Calculated properties

Within r2SCAN+rVV10, Ca3LiMnMo3O16 [P-4, tetragonal] is found to have a magnetic moment per atom of 0.0 μB per atom.
thorium disilicide (ThSi2) [I4_1/amd, tetragonal] was studied in r2SCAN, where its magnetic moment per atom equals 0.0 μB per atom.
Pb3Pd5 [Pmma, orthorhombic] was studied in r2SCAN, where its magnetic moment per atom equals 0.0 μB per atom.
Within r2SCANh, SrLa3Cr2Ru2O12 [P1] is found to have a magnetic moment per atom of 0.1 μB per atom.
Ba32CuF15O48Y16 [Cm, monoclinic] was studied in r2SCAN, where its magnetic moment per atom equals 0.0 μB per atom.
Within r2SCAN, GaGe5KNi34Zn23 [Cmmm, orthorhombic] is found to have a magnetic moment per atom of 0.0 μB per atom.
SbSrZr [P4/nmm, tetragonal] was studied in r2SCAN (remark: the magnetic order is undecided), where its magnetic moment per atom equals 0.0 μB per atom.
Within HSE06, Mg6Hf9N16 [P-42m] is found to have a magnetic moment per atom of 0.0 μB per atom.
Within r2SCAN, O8Ta2W [Pma2, orthorhombic] is found to have a magnetic moment per atom of 0.0 μB per atom.
Within r2SCAN+rVV10, AsHfSe [P4/nmm, tetragonal] is found to have a magnetic moment per atom of 0.0 μB per atom.
Within r2SCAN, As2PPd2Sb [P2_1, monoclinic] is found to have a magnetic moment per atom of 0.0 μB per atom.
Ge3Ni2Zn [Pn-3m, cubic] was studied in r2SCAN, where its magnetic moment per atom equals 0.0 μB per atom.